At the WC level, Ta substituting for W in WH [P-3m1] (1 in 18) shows a DOS within ~0.4 eV of EF of 0.396 states/eV per atom.

At the HSE06 level, the (112̄0) facet of RbEuS₂ [R3̄m] (6.2 Å film) shows a net spin moment of 1.50 μ_B/atom.